crystal; space group; system; functional; remark; result
ScSi2; Cmmm; -; r²SCAN; -; "avg. imaginary dielectric constant from band-to-band transitions (800–2500 nm) 50.4; average C_abs/V of a small sphere in water (λ = 700–1350 nm) 3.7 μm² per μm³; average C_abs/V of a small sphere in water (λ = 400–700 nm) 12.9 μm² per μm³"
ZnSc2O2; I4/mmm; -; linear response in r2SCAN; -; dimensionless e-ph coupling constant 0.24
ZnTi4N3; P63/mmc; -; r²SCAN; -; bulk modulus 200 GPa
Al2SiTe; I-42d; -; a photodiode's simulation (drift-diffusion, with HSE06's gap and carriers and r2SCAN's spectrum); for evenly absorbed light, since the calculation absorbs none; "photodiode 3 dB bandwidth 37.72 GHz; saturation photocurrent density 15315.1 A/cm²"
Bi2Sn2Te5; P-3m1; -; HSE; -; "calculated min. direct gap 0.83 eV; theoretical density 6.88 g/cm3; decomposition energy (negative if stable) 3 meV atom⁻¹"
ZrNbSi; Pnma; (103) surface; r²SCAN; -; surface energy σ 2.36 J/m^2
Ga2AlN3; Cmc21; temperature: 300, grain: 20; GGA-PBEsol; -; phonon contribution to the thermal conductivity along c at 300 K (Peierls–Boltzmann equation, GGA-PBEsol) 116.60 W/m-K
ScPaS4; R-3m; -; r2SCANh; -; volume 21.4 Å³ per atom
Nb3WSe8; Pm; -; optB86b-vdW; -; heat of formation -0.79 eV per atom
Nb3N2; Immm; temperature: 100; HSE; -; "4-phonon scattering normalised by total scattering for heat-transporting modes at 100 K (phonon Boltzmann equation, HSE06 hybrid DFT) 7.5 %; HSE06 BTE mean free path Λ50 at 50% thermal conductivity accumulation at 100 K 254.8 nm"
Ba2Cu3O5; Cmmm; -; r2SCAN+U; -; "theoretical density 6.04 g/cm3; decomposition energy (negative if stable) 31 meV atom⁻¹"
Cu3SbTe4; I-42m; -; r2SCAN+rVV10; -; heat of formation -0.06 eV per atom